DFT results

Compound, Space group, System, Functional, Seebeck coefficient with 10¹⁹ holes per cm³ at 600 K by AMSET [μV/K], Peak power factor with holes at 600 K by AMSET [μW/(cm K²)], Peak power factor with holes at 600 K by AMSET along the best axis [μW/(cm K²)], Ratio of the best axis's peak power factor with holes at 600 K by AMSET to the worst axis's at that doping, Peak figure of merit with holes at 600 K for an assumed lattice
cubic NiGeS, P213, "temperature: 600, bands: hse06, carriers: holes, doping: 19", "AMSET without the carriers' screening of phonons (r²SCAN's bands fitted to HSE06's, with spin-orbit coupling)", 246, 174.5, 174.5, 1.0, 2.06
monoclinic ZnCu2GeTe4, Pc, "temperature: 600, bands: hse06, carriers: holes, doping: 19", "AMSET without the carriers' screening of phonons (r²SCAN's bands fitted to HSE06's, with spin-orbit coupling)", 330, 34.8, 37.1, 1.1, 1.00